DFT results

According to r²SCAN, NbBaKO4 [Pnma] has a crystal density of 4.18 g/cc, a signed distance to the hull of all other phases (positive above) of 8 meV/atom and a cohesive energy of the solid of 5.83 eV atom⁻¹.

At the PBEsol level, Cd12Si23C23 [P3m1] shows a total magnetic moment per atom of 0.0 μB per atom.

At the PBEsol level, AlMoTi2 [Fm-3m] shows an electrical resistivity due to phonon scattering at 300 K along the least resistive direction of 36.54 μΩ·cm, a ρ_max/ρ_min over crystal directions of 1.00, a phonon-limited electrical resistivity at 77 K from the Ziman formula of 4.32 μΩ·cm, a relative temperature coefficient of the electron-phonon resistivity, d(ln ρ)/dT, at 300 K of 0.38 % per K, a Drude relaxation time at 300 K of 10.5 fs and a plasma frequency (PBEsol) of 3.57 eV.

At the r2SCAN+rVV10 level, PtRbSb [P21/c] shows a crystal density of 7.28 g/cc, a signed distance to the hull of all other phases (positive above) of -45 meV/atom, a cohesive energy of the solid of 3.79 eV atom⁻¹ and a DOS at the Fermi level of 0.26 per eV per atom.

According to PBEsol, CuZrSiP [P4/nmm] has a room-temperature resistivity of 16 μΩ·cm.

According to r²SCAN, In2CuKS4 [I-4] has an E_f of -0.8 eV atom⁻¹.

At the r2SCAN, of the electrons alone, at long wavelengths level, MoIn6O12 [R-3] shows an index of refraction of 2.281 and a birefringence of 0.081.

At the r2SCAN, averaged at 300 K level, MgLa2GeO6 [R-3] shows a ⟨m_h*⟩ of 1.91 m0.